Calculated properties

1. Co1 K2 O3 in Cmcm, No. 63: r2SCAN critical temperature for antiferromagnetic order 41 K, T_MFA 79 K, paramagnetic Curie temperature θp -83 K, spin-wave bandwidth 14 meV, maximum magnon propagation speed 5.9 km/s, minimum magnon velocity v_min 1.9 km/s
2. As4 Ga4 Hg1 Se1 in R3m, No. 160, O dopant on an As site, Wyck. 3a, frac. coords. 0 0 0.05: HSE06 transition level (+1/-1) above Ev 0.77 eV, transition level (+1/-1) below Ec 0.21 eV
3. Au2 Ge1 Mg3 in P4/mmm, No. 123, Au-197 Moessbauer spectrometry: r2SCAN quadrupole splitting ΔEQ of Au 0.20 mm/s, principal component of the electric field gradient at the gold site 1.92 ×10²¹ V/m², asymmetry parameter η of the Au EFG tensor 0.00
4. Cr1 Mo1 S2 Se2 in P-6m2, No. 187: r2SCAN + SOC anisotropy constant K -0.74 MJ/m³, E_MCA -0.52 meV per magnetic atom
5. As1 Bi1 Te3 in P21/m, No. 11: r2SCAN + SOC (remark: The undoped crystal's own electrons and holes change the coefficient by 10 μV/K or more up to 10¹⁸ per cm³ at 300 K, up to 10²⁰ at 600 K and up to 10²⁰ at 900 K, and the second set's often at heavier doping and lower temperature too. Those values, of which some even have their sign reversed, hang on the gap, and on giving electrons and holes the same relaxation time. r2SCAN usually makes a gap too narrow. HSE06 gives these bands a gap of 0.40 eV) intrinsic thermopower along the third most conductive direction at 600 K -22 μV/K, intrinsic thermopower along the third most conductive direction at 900 K 25 μV/K
6. V3Cr2Rh in P4/mmm: r2SCAN elastic anisotropy index Aᵁ 0.54
7. Ag5 Au1 Zn2 in Pbam, No. 55: r2SCAN principal component of the electric field gradient at the gold site -8.13 ×10²¹ V/m², asymmetry parameter η of the Au EFG tensor 0.38, unsigned quadrupole coupling constant (QCC) of Au 108 MHz, highest ν_NQR(Au) 55.0 MHz
8. F5 Ir1 Na1 in C2/c, No. 15: r2SCAN abs(m_spin) on Ir (SOC) 0.35 μB, net μ_spin (SOC) 0.22 μB per formula unit
9. InSb0.3125P0.6875/Ga0.0625In0.9375As interface on a (001) GaSb substrate: HSE06 + SOC conduction band offset (Ga0.0625In0.9375As relative to InSb0.3125P0.6875) -0.426 eV, calculated Eg(InP0.6875Sb0.3125) 0.573 eV
10. KNaLaNbO5 in P4/nmm, W on Nb's site: r2SCAN with HSE06 band edges zero-phonon line energy E_ZPL for capture of a hole by the defect with charge 0 4.23 eV, dFC (hole capture, initial charge state 0) 1.11 eV, average vibrational quantum for hole capture by a center of charge 0 76 meV, lower bound on the Huang–Rhys factor S for hole capture in charge state 0 14.7, classical barrier ΔEb for non-radiative hole capture in the 0 charge state 2.18 eV, peak photon energy emitted if hole capture by the 0 charge state is radiative 3.12 eV
11. tetragonal potassium hexafluoroantimonate in P42/mcm, No. 132, conduction-band electrons: HSE06 + SOC absolute Seebeck coefficient S(T = 300 K) at doping level N = 1e+21 cm⁻³ -26 μV/K
12. Al5 C3 N1 in P63mc, No. 186, hole-type charge carriers: HSE06 + SOC highest power factor normalised by the relaxation time at 300 K 13 ×10¹⁰ W/(m K² s), highest power factor normalised by the relaxation time at 600 K 27 ×10¹⁰ W/(m K² s), highest power factor normalised by the relaxation time at 900 K 40 ×10¹⁰ W/(m K² s)
13. NiAs-type barium oxide, Li at an interstitial site, growth conditions giving the lowest defect formation energy: r2SCAN with HSE06 band edges defect formation energy E^f for a mid-gap Fermi level 0.30 eV
14. Cr1 Ni3 S4 in P-43m, No. 215: HSE06 largest sphere-integrated Cr moment magnitude 1.57 μB, largest sphere-integrated Ni moment magnitude 1.13 μB, largest sphere-integrated S moment magnitude 0.12 μB
15. Ir1 La3 Pd1 in C2/m, No. 12, Ir-193 Moessbauer spectrometry: r2SCAN quadrupole splitting ΔEQ of Ir -1.89 mm/s, principal component of the electric field gradient at the iridium site -11.3 ×10²¹ V/m², asymmetry parameter η of the Ir EFG tensor 0.74
16. Nb2S9 in P-1: HSE06 + SOC intrinsic electron or hole concentration at 900 K 2.2e+15 cm⁻³
17. ordered PtTe0.5Se1.5 in C2/m, No. 12: HSE06 + SOC intrinsic S at T = 300 K along the principal axis with the second-largest σ -222 μV/K
18. Ga4 La1 Mn3 O12 in Im-3, No. 204, temperature: 300 K: r2SCAN+U phonon frequency below which 50% of the heat is carried 67 cm^-1, phonon frequency below which 90% of the heat is carried 179 cm^-1
19. Au1 Cu2 Ga1 in P4/mmm, No. 123, Au-197 Moessbauer spectrometry: r2SCAN quadrupole splitting ΔEQ of Au -0.94 mm/s, principal component of the electric field gradient at the gold site -8.86 ×10²¹ V/m², asymmetry parameter η of the Au EFG tensor 0.00
20. Na6PdAu2 in R-3m: r2SCAN principal component of the electric field gradient at the gold site -21.4 ×10²¹ V/m², asymmetry parameter η of the Au EFG tensor 0.00
21. Au1 Ca2 Ge2 Si1 in Fmmm, No. 69: r2SCAN asymmetry parameter η of the Si EFG tensor 0.14
22. Au1 Co2 Nb2 in P4/mbm, No. 127: r2SCAN + SOC anisotropy constant K -0.89 MJ/m³, E_MCA -0.20 meV per magnetic atom
23. Al2 S5 Zn2 in P21, No. 4, conduction-band electrons: r2SCAN + SOC highest power factor normalised by the relaxation time at 300 K 18 ×10¹⁰ W/(m K² s), highest power factor normalised by the relaxation time at 600 K 40 ×10¹⁰ W/(m K² s), highest power factor normalised by the relaxation time at 900 K 54 ×10¹⁰ W/(m K² s)
24. MnPtAuZn in P4mm: r2SCAN principal component of the electric field gradient at the platinum site 9.57 ×10²¹ V/m², asymmetry parameter η of the Pt EFG tensor 0.00